Computed values

Within DFT-PBEsol, InGaPAs in Pmm2 (+2.4% uniaxial strain along [010], other dimensions held) is found to have a calculated band gap of 0.00 eV. Within r2SCAN+D4, cuprite Cu<sub>2</sub>O (+3% [001]/[110] shear strain) is found to have a calculated band gap of 0.67 eV. Experiment gives unstrained Cu2O (cuprite, Pn-3m) a band gap of 2.2 eV.